DFT results

| Crystal | Symmetry | Case | Method | Remark | Surface energy [J m-2] |
|---|---|---|---|---|---|
| CsVN2 | Fd-3m | (3 3 1) surface plane | r2SCAN+rVV10 | - | 1.5 |
| AlPO4 (aluminium orthophosphate) | P-43m | (2 1 0) surface plane | DFT-r2SCAN | - | 0.8 |
| Sc2RhIr11Sn2B2 | Pmm2 | (0 1 0) surface plane | DFT-r2SCAN | - | 2.4 |
| ordered Cd0.5Zn0.5S | Pmc2_1 | (1 3 0) surface plane | DFT-r2SCAN | - | 0.5 |
| Sr2Ge3O8 | C2/m | (3 1 -1) surface plane | DFT-r2SCAN | - | 0.7 |
| Ba2IrO5 | Pnma | (001) surface | DFT-r2SCAN | - | 0.5 |
| HgSe (mercury(II) selenide) | Pnma | (1 1 1) surface plane | r2SCAN+rVV10 | - | 0.3 |
| Tc2MnB | Cmcm | (0 1 0) surface plane | DFT-r2SCAN | - | 2.6 |
| Mn2CrS3 | Ibam | (0 2 1) surface plane | DFT-r2SCAN | - | 0.6 |
| HfTaCo2 | Fm-3m | (1 1 1) surface plane | DFT-r2SCAN | - | 2.7 |
| SrCd2Sb2 | P-3m1 | (0001) surface plane | r2SCAN+rVV10 | - | 0.5 |
| MnCr2VTe6 | I4_1/amd | (1 0 3) surface plane | DFT-r2SCAN | - | 0.4 |
| ScIrZnGa | F-43m | (3 3 1) surface plane | DFT-r2SCAN | - | 1.1 |
| PbSnS2 | R-3m | (10-17) surface plane | r2SCAN+rVV10 | - | 0.3 |
| MnFeF5 | P2_1/c | (0 2 1) surface plane | r2SCAN+U | - | 0.6 |
| PtHg | C2/m | (1 0 0) surface plane | DFT-r2SCAN | - | 0.8 |
| PdSi2P3 | Imm2 | (100) surface | DFT-r2SCAN | - | 0.9 |
| Sr2CaSi2O7 | P-42_1m | (1 0 2) surface plane | DFT-r2SCAN | perhaps lowered by a distortion | 1.0 |
| Y2Rh3AuHg2 | Pmmm | (1 1 1) surface plane | r2SCAN+rVV10 | - | 1.6 |
| ordered Ta0.25Nb0.75BeB | P-6m2 | (11-21) surface plane | DFT-r2SCAN | - | 3.6 |
| Ti4MnIn2Al | P4/mmm | (1 1 3) surface plane | DFT-r2SCAN | - | 1.7 |
| LiZr10CoPd10Pb10 | C222 | (1 1 0) surface plane | DFT-PBEsol | - | 1.5 |
| Sc3Hf4N8 | C2/m | (001) surface | DFT-r2SCAN | - | 1.4 |
| PdGeO4 | P21/c | (010) surface | DFT-r2SCAN | - | 1.5 |